Calculated properties

When the (110) SnGe2 surface (Cmcm) (8.2 Å slab, dangling bonds saturated with H) is calculated with HSE06, the theoretical energy gap is 1.58 eV. We ran HSE06 on the (11-20) InCrO2 surface (R-3m) (6.0-Å-thick slab) and found that its theoretical energy gap is 0.39 eV. We ran PBEsol on LiMnF4 (P2_1/c) and found that its theoretical energy gap is 0.98 eV. When NaScTiSnO6 (R3) is calculated with r2SCAN, the theoretical energy gap is 3.87 eV. When H3SBr (R3m) is calculated with HSE06+D3, the theoretical energy gap is 5.74 eV. When U2O2Te (I4/mmm) is calculated with MS-B86bl (remark: doubtful), the theoretical energy gap is 0.00 eV. We ran PBEsol on the (110) surface of Pd4NiIn5 (P4/mmm) (9.1 Å film) and found that its theoretical energy gap is 0.00 eV. We ran HSE06 on Sc2FeAl4Ge2 (I4/mmm) and found that its theoretical energy gap is 0.00 eV.